Computed values

PBEsol molecular dynamics run on initially clean Si(100)-p(2×2) buckled-dimer surface with F at a coverage of 13.5 × 10¹⁴ cm⁻², one impact of a neutral 15 eV Ar atom, impinging normally, impact parameters 0.72 Å (F, 1.0 Å above the top) and 1.81 Å (Si, 0.2 Å below the top), slab 0 K (remark: not checked against measurements; one trajectory, not a mean) finished: post-relaxation number of broken bonds between the remaining slab atoms = 3, number of bonds formed in the slab between the remaining atoms after relaxation = 3